Calculated properties

Au2ScInS4 (P2221) was studied in PET-MAD-S 1.6 (machine-learned potential), where its formation energy equals -0.81 eV per atom. Al₂Ga₂N₃Sb (R3m) was studied in DFT (PBEsol), where its formation energy equals -0.60 eV per atom. Within rVV10, VRe₃S₆Se₂ (P3m1) is found to have a formation energy of -0.44 eV per atom. GaZn₂AgO₄ (Aem2) was studied in vdW-DF-cx (remark: doubtful: it includes the strain energy of another functional's geometry), where its formation energy equals -1.34 eV per atom. Al6PAs5 (R3) was studied in WC (remark: doubtful: it includes the strain energy of another functional's geometry), where its formation energy equals -0.50 eV per atom. Within PET-OMAD-S (machine-learned potential), BaYPd4 (F-43m) is found to have a formation energy of -0.61 eV per atom. hafnium diselenide (HfSe₂) (Pa3̄) was studied in PET-OMat-S (machine-learned potential) (remark: doubtful: it includes the strain energy of another functional's geometry), where its formation energy equals -1.03 eV per atom. Within DFT (PBEsol), Cu₄SiGeS₆ (P1) is found to have a formation energy of -0.43 eV per atom.